| compound | space group | system | method | remark | workfunction [eV] |
|---|---|---|---|---|---|
| (001)-oriented Zn6Ni5Mn surface | Immm | 5.6 Å thick film | HISS | - | 4.42 |
| Zr4CuSe4S4 | F-43m | (001) surface, 10.4 Å film | r²SCAN+SOC | - | 4.59 |
| (100)-oriented Cu2Ag7 surface | C2/m | 4.3 Å thick film | LDA | - | 4.88 |
| (10-10)-oriented Cu5Mg surface | R32 | 5.2 Å thick film | PBEsol | - | 4.16 |
| (110)-oriented CoMn2Cr surface | P4/mmm | 6.0 Å thick film | r²SCAN | doubtful | 4.70 |
| (110)-oriented Sc3BC3 surface | P4/mmm | 4.7 Å thick film | LDA | - | 3.92 |
| (10-10)-oriented Ti5Si surface | R32 | 5.7 Å thick film | r²SCAN | - | 3.31 |
| BaPdAs | - | (11-20) film, about 9 Å thick | rev-vdW-DF2 | - | 3.38 |
| Zr2IrPtSi2 | Pmn21 | (100) surface, 5.8 Å film | r²SCAN | - | 4.39 |
| Au2Ni4Si7 | - | film with its surfaces parallel to the (001) planes, approx. thickness 8 Å, Pt instead of the outermost Ni | HSE06 | - | 5.14 |
| (10-10)-oriented Cu2BaSi surface | P63/mmc | 10.7 Å thick film | MGGAC | - | 2.70 |
| (11-20)-oriented MnYC2 surface | P63/mmc | 8.4 Å thick film | r²SCAN | doubtful | 2.82 |
| SrSiV2O8 | P-3 | (11-20) surface, 7.9 Å film | optB86b-vdW | - | 5.86 |
| Ca3Mg4 | I4/mmm | (101) surface, 11.1 Å film | r²SCAN | - | 3.27 |
| TbScGe | - | (001) film, about 8 Å thick, with Lu for the outermost Tb | r²SCAN | - | 2.62 |
| (001)-oriented ThPo2Br2 surface | C2/m | 20.2 Å thick film | PBEsol | - | 4.78 |
| (100)-oriented Rh5Ge2Si surface | Pbam | 5.4 Å thick film | rev-vdW-DF2 | - | 4.78 |
| Ga2Al | P4/mmm | (001) surface, 18.4 Å film | PBEsol | - | 4.29 |
| (001)-oriented Pt2Mo surface | Immm | 16.5 Å thick film | r²SCAN+rVV10 | - | 5.56 |
| Nb3CN2 | P-62m | (10-10) surface, 8.9 Å film | PBEsol | - | 3.98 |
| (10-10)-oriented AlCo4W surface | P-3m1 | 12.0 Å thick film | HSE06 | - | 4.44 |
| RhNi4Cu4 | I4/mmm | (110) surface, 10.7 Å film | r²SCAN | - | 4.73 |
| Mo2AsS2 | P21/m | (010) surface, 9.5 Å film | r²SCAN | - | 4.53 |
| (110)-oriented MoTiGe4 surface | F222 | 6.4 Å thick film | PBEsol | - | 4.40 |